- Ga4Al3N3As4 [R3m]: DFT-r2SCAN density of states N(E) averaged over approximately EF ± 0.4 eV 0.092 states/eV per atom
- MoPtS4 [P-6m2]: rev-vdW-DF2 atomic volume 18.6 Å³ per atom
- PbLiN [P4₂/mmc, #131], at a pressure of 1.5 GPa: PET-MAD-S 1.6 (machine-learned potential) (remark: without LO-TO splitting) ω_max(Γ) 761 cm^-1
- Ga2BAl3N6 [P31m]: revPBE effective mass of electrons 0.29 m0
- AlCo [P-6m2, #187]: rSCAN density of states N(E) averaged over approximately EF ± 0.2 eV 0.496 states/eV per atom, mean Fermi velocity ⟨vF⟩ 5.189 10⁵ m/s, spin polarisation of the electronic states near the Fermi level -43.05 %, largest single-site spin moment (m_max) 1.044 μB
- TaK₃O₈ [I-42m, #121], biaxial ε∥ = -1.5%, (001) plane: DFT-PBEsol (remark: doubtful) directionally averaged hole effective mass (harmonic mean) 3.554 m0
- Ga₂In₂As₃Sb [Pm, #6]: SevenNet-0 (machine-learned potential) atomic volume 28.1 Å³ per atom
- Al₄Tb [Imma, #74], biaxial ε∥ = -1%, (001) plane: DFT-PBEsol atomic volume 18.2 Å³ per atom